First-principles data

According to B2GP-PLYP-D3(BJ)//ωB97X-D3(BJ), the gas-phase dissociative ionization e⁻ + TaO2Cl → TaO2 + Cl⁺ + 2 e⁻ (remark: not checked against measurements) has a thermodynamic threshold energy at 0 K of 17.44 eV.
At the r2SCAN on HSE06 geometries level, the F–N complex (F_O–N_O) in c-indium oxide (charge +1, spin 1/2, about C1 symmetry, nucleus: F with 4 In at 2.28 to 2.37 Å, part of the defect, 2.72 Å from the atom with the most spin) (remark: in a test radical the isotropic part was over 25% off the all-electron value) shows an isotropic ¹⁹F hyperfine coupling constant of 37.9 MHz and an anisotropic ¹⁹F hyperfine constant b (A∥ = a + 2b) of 26.0 MHz.
According to HSE06-D3(BJ)//r2SCAN+rVV10, the reaction SiH4(g) + Cl* → H* + SiH3Cl(g) (exchange with a surface group; the two bonds swap partners) at a surface Si atom on Cl-passivated Si(001)-(2×1) with −3.0% biaxial in-plane strain (2.22 nm² cell) (remark: not checked against measurements; includes a rearrangement after desorption) has a desorption energy of the gas-phase product of -0.22 eV.
At the r2SCAN+rVV10 level, rutile TiO2 codoped with 2 Sc_Ti and 2 Ta_Ti per 8 f.u. (lowest arrangement found, stress-free, space group Imma) (remark: not checked against measurements) shows an oxygen character of the valence-band-edge states of 0.99, a fractional contribution of titanium to the conduction band edge of 0.80, a fractional contribution of tantalum to the conduction band edge of 0.12 and a fractional contribution of oxygen to the conduction band edge of 0.05.
At the HSE06 level, the Si–vacancy complex (Si_Ga–V_Ga) in wurtzite gallium nitride (charge -1, spin 1/2, about C1 symmetry, nucleus: Ga with 4 N at 1.92 to 1.96 Å, 1.92 Å from the atom with the most spin, the lower in isotropic coupling's size of 2 such) shows a ⁶⁹Ga quadrupolar coupling constant C_Q of 14.4 MHz, an EFG asymmetry parameter η of 0.22, a Voronoi spin population of the atom of -0.005 electrons, a s-orbital spin population in the atom's PAW sphere of -0.006 electrons, a N_p↑ − N_p↓ in the atom's PAW sphere of -0.012 electrons and a d-orbital spin population in the atom's PAW sphere of 0.009 electrons.
According to LC-ωPBE-D3(BJ)/SMD//B3LYP-D4, the aqueous reaction H2O2 + GeH(OH)2(GeH3) → H2O + Ge(OH)3(GeH3) (undissociated molecules at 1 mol/L in pure water, no explicit solvent) (remark: checked against only a few measurements) has a Gibbs free energy of reaction at 25 °C of -384.0 kJ mol⁻¹.
According to HSE06 at r2SCAN's lattice, the Si–vacancy complex (Si_Hf–V_Zr) in HZO (space group Pc, monoclinic) (polar orthorhombic phase, Hf and Zr in alternate (001) planes, charge -4, C1 symmetry) has a ⟨d(Si–O)⟩ over 2 O neighbors of the defect Si of 1.606 Å.
At the HSE06 ΔSCF on r2SCAN+rVV10 geometries level, a surface Hf atom (bonded to 6 O, and to O of the adsorbate; 1.1 Å below the adsorbate-free surface's top heavy atom) beside intact adsorbed acetylacetone (enol) on bare monoclinic HfO2(001) (coverage 0.95 per nm²) (remark: its lab check passed, but had no case like this; the surface is metastable, as it has a lower form; at best metastable, as a reacted form is lower; a bond of the surface opens; less sure for a transition metal in a compound) shows a Hf 4f7/2 BE shift from the substrate signal of 0.15 eV.
At the RPBE//rev-vdW-DF2 level, Cu(iPr-amd) adsorbed on Cu(111) (iPr-amd: N,N'-diisopropylacetamidinate) (remark: the same calculation in rev-vdW-DF2 missed its lab check) shows a binding energy to the surface (negative if bound) of -1.17 eV and an E_f (vs. Cu(s), CH4(g), NH3(g), H2(g)) of 9.69 eV.
At the r²SCAN level, interstitial oxygen in amorphous indium gallium zinc oxide (In:Ga:Zn = 3:1:1) (at a site where it rests at charge 0 as a peroxide ion, with O bonded to Ga at 1.95 Å, Zn at 2.14 Å, In at 2.30 Å, and O bonded to Zn at 2.09 Å, In at 2.26 Å, In at 2.43 Å) (remark: a learned potential made the glass; not checked against measurements, and a related check on crystals missed; the RPA puts such levels lower in energy; one site in one model; includes a lasting rearrangement of the glass) shows a charge-state transition level (0/2-) under the CBM of 0.60 eV.
According to transition-state theory on r2SCAN+rVV10, MoCl5 adsorbed on a full inhibitor layer of butanoic acid (bound by nPrCOOH → C4H7O* + O* + ½ H2; 4.0 per nm²) on bare tungsten(110) (1.48 nm² cell) (remark: not checked against measurements; with estimated vibrations) has an Arrhenius E_a for molecular desorption at 400 °C of 1.78 eV, a log10 of the prefactor of molecular desorption in s⁻¹ at 400 °C of 18.7, a log10 k_des (k_des in s⁻¹) for desorption of the intact molecule at 250 °C of 1.5, a log10 k_des (k_des in s⁻¹) for desorption of the intact molecule at 400 °C of 5.3 and a log10 k_des (k_des in s⁻¹) for desorption of the intact molecule at 550 °C of 7.8.
At the ωB97M-V//ωB97X-D3(BJ) level, gaseous IrH(CO) (name: carbonylhydridoiridium) (remark: not checked against measurements; includes a large, rough spin-orbit shift) shows an electron affinity (adiabatic) of 2.10 eV.
At the r²SCAN level, an additional copper atom in the amorphous Sc2O3 matrix (charge 0, mean over cells' lowest sites) (remark: not checked against measurements; a learned potential made the glass; charge or spin leaves the guest in some cells) shows a formation energy in the Cu-rich limit (bulk Cu reference) of 2.47 eV and a solution energy (atomic Cu reference) of -1.42 eV.
According to r2SCAN-D4//ωB97X-D3(BJ), the gas-phase dissociative ionization e⁻ + CoMe2 → CoMe⁺ + CH3 + 2 e⁻ (remark: not checked against measurements) has a thermodynamic threshold energy at 0 K of 9.54 eV.
At the r²SCAN level, the fcc Cu(111) / ~10 Å melt-quenched TiN / fcc Cu(111) junction (mean of 3 small samples, listed from the bottom up, close-packed rows parallel, the two leads aligned) (remark: this method missed its lab check; a learned potential made the glass) shows a rigid work of separation at the weakest rigid cut of 2.20 J m-2 and a work of separation with relaxation, at the weakest rigid cut of 1.57 J m-2.
According to LAK on r2SCAN geometries, a Zn atom (neighbours O at 1.95, 1.98, 2.04 and 2.10 Å; nearest metal Zn at 2.85 Å; 3.1 Å from the defect) at an O vacancy holding one H (charge 0; as H on metal; the missing O was bonded to 1 In and 2 Zn; nearest metals In at 1.6 Å, Zn at 2.2 Å, Zn at 2.4 Å, Zn at 3.1 Å and Ga at 3.4 Å) in amorphous phase of In-Ga-Zn-O with 1:1:2 cation stoichiometry (remark: not checked against measurements; a learned potential made the glass; it may ionize in a larger cell; the isotropic part lacks core polarization; this form is never the stable one in HSE06) has an A_iso(⁶⁷Zn) of 4.1 MHz, a ⁶⁷Zn hyperfine principal value (smallest in magnitude) of 3.9 MHz, an intermediate-magnitude ⁶⁷Zn A-tensor principal component of 4.1 MHz and a ⁶⁷Zn hyperfine tensor eigenvalue of greatest magnitude of 4.4 MHz.
According to HSE06, La substituting for B in cubic boron phosphide (remark: not converged with the cell's size; unreliable, as a larger cell changes the relaxation energy greatly) has a ⟨ħω⟩ (e⁻ capture, initial q = +1) of 52 meV.
At the LAK on r2SCAN geometries level, an O atom (bonded to 1 In, 1 Ga and 2 Zn; 2.96 Å from the defect) at an O vacancy holding one H (charge +1; as H on metal; the missing O was bonded to 2 In, 1 Ga and 1 Zn; nearest metals Ga at 1.6 Å, Zn at 2.0 Å, In at 2.2 Å, In at 2.6 Å and Zn at 3.3 Å) in a-InGaZnO4 (cooling rate 3 K/ps) (remark: such values missed their lab check; a learned potential made the glass) shows a ¹⁷O quadrupolar coupling constant C_Q of 1.87 MHz.
At the LAK level, N_O in an amorphous-HfO2 stack between TiN(001) electrodes carrying 5.2×10¹⁴ additional O per cm² (4.7 Å from the electrode's outer plane at interface 1, in the amorphous HfO2, at a site bonded to 3 Hf, 8.6×10¹³ per cm²) (remark: one site in one model; includes a wider rearrangement of the stack; not checked against measurements) shows a formation energy at the metal gate Fermi level, chemical potentials from N2 and O2 molecules of 4.26 eV.
According to HSE06-D3(BJ)//r2SCAN+rVV10, the etch step (*Ge)2(*GeH)GeH + H2O(g) + H2O(g) → (*Ge)(*GeH)GeH(OH) + *GeH + H2O(g) (H2O breaking the Ge-Ge back bond, with a second H2O as the proton's relay) on Ge(100)(2×1) with two H atoms per dimer (one on each Ge) (1.28 nm² cell) (remark: its k-points omit Γ, so the gap may be too wide) has a calculated HOMO–LUMO gap of the thin slab before the step, including surface states of 1.75 eV, an E_HOMO − E_vac of the slab before reaction of -5.11 eV, a lowest unoccupied orbital energy of the initial slab on the absolute vacuum scale of -3.36 eV, a calculated gap between the highest occupied and lowest unoccupied levels of the thin slab at the TS, including surface states of 1.62 eV, a calculated post-step slab gap (thin slab, incl. surface states, free of gaseous products) of 1.78 eV and a top of the slab's occupied states relative to vacuum at the end of the step, with any evolved gas removed of -5.44 eV.
According to r2SCAN on r2SCAN+rVV10 geometries, one Ar atom in amorphous SiO2 with one OH group to six Si (modelled as Si36O75H6) (at one cell's bottleneck, in a ring of 12 Si and 12 O atoms, centred 2.28 Å from the nearest atom of the undisturbed glass, closest contact Ar to O 2.77 Å) (remark: not checked against measurements; the glass is a bond-switching model) has a permeation barrier (highest point on the lowest-barrier path through the glass, relative to the free gas) of 0.60 eV and an activation energy for diffusion, from the most stable site to the top of the easiest path through the glass of 0.71 eV.
At the rev-vdW-DF2 level, an ordered monolayer of the thiol C11H22S (R-SH → RS* + H*, R = undec-10-enyl, H* on a surface anion) on bare monoclinic WO3(001) (1.84 molecules per nm², 1 per cell) (remark: not checked against measurements; protons moved, so the layer isn't quite the equation's product) shows a reaction energy per molecule relative to the uncoated surface and gas-phase molecules (negative = favorable) of -1.67 eV and a reaction energy per unit area relative to the uncoated surface and gas-phase molecules (negative = favorable) of -3.1 eV/nm².
At the rev-vdW-DF2 level, Si2H6 on Cp-covered NiSi(111) (mixed Ni/Si termination, initially 1.9 Cp ligands per nm²) (1.54 nm² cell) (remark: this method missed its lab check on clean surfaces) shows a binding energy to the surface (negative if bound) of -0.47 eV.
According to CCSD(T)//ωB97X-D3(BJ), the gas-phase dissociative electron attachment e⁻ + YH(OMe)2 → YH(OMe)⁻ + OCH3 (remark: not checked against measurements) has a thermodynamic threshold energy at 0 K of 4.05 eV.